Computed values

Calculations on the (11-20) surface of BaSrBiAt (R3m) (10.0 Å film) with HSE06 hybrid DFT yield a ⟨d_NN⟩ of 3.355 angstrom, a slab thickness between the outermost nuclei of 7.886 angstrom and a shortest interatomic distance d_min of 3.242 angstrom.
Calculations on a neutral Co vacancy in Hf3Co4Si4 (Immm) (33-atom cell) with r2SCAN meta-GGA yield a near-Fermi-level density of states (DOS, window half-width ≈ 0.4 eV) of 0.578 states/eV per atom.
With HISS+SOC, we obtain for the (010) surface of MgTe (Pmmn) (21.0 Å film) an electron affinity (EA) of 2.98 eV.
Calculations on a Pt atom occupying an Au lattice site (site 4 of 4) in Au4In3Sn3 (P3m1) (25% Pt) with BEEF-vdW yield a near-Fermi-level density of states (DOS, window half-width ≈ 0.4 eV) of 0.404 states/eV per atom.
Calculations on Zn2TeS (P-4m2) with r2SCAN+rVV10 yield an enthalpy of mixing ΔH_mix from the F-43m end members ZnS and ZnTe of 66.87 meV/atom.
With r2SCAN meta-GGA, we obtain for the (100) surface of SrRuIrSi2 (I-4m2) (10.4 Å film) a surface energy per unit area of 1.89 J/m2.
Calculations on a neutral Hf-on-Te antisite (site 3 of 3) in HfSeTe (Cm) (27-atom cell) with rVV10 yield an average outward displacement of the defect's nearest neighbors of 0.124 angstrom and a largest atomic shift in the host crystal of 0.184 angstrom.
Calculations on Mg4ZnIn5 (P-1) with PET-OMat-S (machine-learned potential) yield an atomic volume of 23.1 Å³/atom.
With PET-MAD-S 1.6 (machine-learned potential), we obtain for the (001) surface of Zr2Ge (P4/nmm) (7.7 Å film) a surface energy per unit area of 1.69 J/m2.
With HISS, we obtain for TiW (R3) a near-Fermi-level density of states (DOS, window half-width ≈ 0.4 eV) of 0.491 states/eV per atom.
Calculations on a K atom occupying a Ba lattice site in BaCaCdAs2 (Cmc21) (1 in 6) with HSE06 hybrid DFT yield an energy of substitution of 2.24 eV.
Calculations on a neutral Hg-on-Te antisite (site 1 of 6) in Cd5HgTe6 (P1) (24-atom cell) with r2SCAN meta-GGA yield a theoretical largest E_g near the Fermi energy of 0.574 eV and a theoretical HOMO-LUMO gap of 0.285 eV.